* Hf2CoCuGe2 (space group P3m1): r²SCAN transmittance of daylight through a film 10 nm thick 19 %, plasmonic quality −ε1/ε2 at 633 nm 0.00, reflectance at 633 nm 51 %, contrast of the reflectance between polarisations at 633 nm 7 points, mean ε2 of the transitions between bands from 800 to 2500 nm 17.7, mean absorption of a small sphere in water from 700 to 1350 nm 3.08 μm² per μm³
* NbCo2B (space group Pnma): r²SCAN transmittance of daylight through a film 10 nm thick 15 %, plasmonic quality −ε1/ε2 at 633 nm 0.00, reflectance at 633 nm 60 %, contrast of the reflectance between polarisations at 633 nm 8 points, mean ε2 of the transitions between bands from 800 to 2500 nm 52.8, mean absorption of a small sphere in water from 700 to 1350 nm 3.12 μm² per μm³
* WC-type NbN (space group P-6m2): r²SCAN transmittance of daylight through a film 10 nm thick 28 %, plasmonic quality −ε1/ε2 at 532 nm 0.00, reflectance at 532 nm 44 %, contrast of the reflectance between polarisations at 532 nm 7 points
* MgTa2N3 (space group P6_3/mcm): r²SCAN transmittance of daylight through a film 10 nm thick 27 %, plasmonic quality −ε1/ε2 at 633 nm 0.00, reflectance at 633 nm 46 %, contrast of the reflectance between polarisations at 633 nm 5 points, mean ε2 of the transitions between bands from 800 to 2500 nm 4.92, mean absorption of a small sphere in water from 700 to 1350 nm 1.8 μm² per μm³
* SrBi3O6 (space group R-3): r²SCAN transmittance of daylight through a film 10 nm thick 80 %, plasmonic quality −ε1/ε2 at 633 nm 0.00, reflectance at 633 nm 19 %, contrast of the reflectance between polarisations at 633 nm 4 points
* CrTiVTe4 (space group Cm): r²SCAN transmittance of daylight through a film 10 nm thick 41 %, plasmonic quality −ε1/ε2 at 633 nm 0.00, reflectance at 633 nm 34 %, contrast of the reflectance between polarisations at 633 nm 2 points, mean ε2 of the transitions between bands from 800 to 2500 nm 14.1, mean absorption of a small sphere in water from 700 to 1350 nm 5.9 μm² per μm³
* La4Ir2Se (space group R-3m): r²SCAN transmittance of daylight through a film 10 nm thick 52 %, plasmonic quality −ε1/ε2 at 633 nm 0.00, reflectance at 633 nm 34 %, contrast of the reflectance between polarisations at 633 nm 2 points
* Sc2CO (space group R-3m): r²SCAN transmittance of daylight through a film 10 nm thick 44 %, plasmonic quality −ε1/ε2 at 633 nm 0.00, reflectance at 633 nm 33 %, contrast of the reflectance between polarisations at 633 nm 3 points, mean ε2 of the transitions between bands from 800 to 2500 nm 6.8, mean absorption of a small sphere in water from 700 to 1350 nm 4.0 μm² per μm³
* Sc2TeS (space group R3m): r²SCAN transmittance of daylight through a film 10 nm thick 44 %, plasmonic quality −ε1/ε2 at 633 nm 0.00, reflectance at 633 nm 44 %, contrast of the reflectance between polarisations at 633 nm 9 points, mean ε2 of the transitions between bands from 800 to 2500 nm 32.3, mean absorption of a small sphere in water from 700 to 1350 nm 7.9 μm² per μm³
* CaAuP (space group P6_3/mmc): r²SCAN transmittance of daylight through a film 10 nm thick 24 %, plasmonic quality −ε1/ε2 at 633 nm 0.00, reflectance at 633 nm 48 %, contrast of the reflectance between polarisations at 633 nm 7 points, mean ε2 of the transitions between bands from 800 to 2500 nm 8.4, mean absorption of a small sphere in water from 700 to 1350 nm 2.54 μm² per μm³
* CaCdGe (space group P-62m): r²SCAN transmittance of daylight through a film 10 nm thick 15 %, plasmonic quality −ε1/ε2 at 300 nm 0.6319, reflectance at 300 nm 58 %, contrast of the reflectance between polarisations at 300 nm 4 points
* Sb10Se3 (space group R-3m): r²SCAN transmittance of daylight through a film 10 nm thick 10 %, plasmonic quality −ε1/ε2 at 633 nm 0.00, reflectance at 633 nm 63 %, contrast of the reflectance between polarisations at 633 nm 6 points, mean ε2 of the transitions between bands from 800 to 2500 nm 28.7, mean absorption of a small sphere in water from 700 to 1350 nm 2.4 μm² per μm³
* V2AlB6 (space group P6/mmm): r²SCAN transmittance of daylight through a film 10 nm thick 19 %, reflectance at 633 nm 52 %, contrast of the reflectance between polarisations at 633 nm 16 points, mean ε2 of the transitions between bands from 800 to 2500 nm 38.4, mean absorption of a small sphere in water from 700 to 1350 nm 5.7 μm² per μm³, mean absorption of a small sphere in water from 400 to 700 nm 15.5 μm² per μm³
* In4Bi3As (space group P-43m): r2SCAN+rVV10 transmittance of daylight through a film 10 nm thick 35 %, plasmonic quality −ε1/ε2 at 532 nm 0.00, reflectance at 532 nm 39 %, contrast of the reflectance between polarisations at 532 nm 0 points
* Cr5S8 (space group C2/m): r²SCAN transmittance of daylight through a film 10 nm thick 41 %, plasmonic quality −ε1/ε2 at 633 nm 0.00, reflectance at 633 nm 36 %, contrast of the reflectance between polarisations at 633 nm 6 points, redness a* less yellowness b* -0.6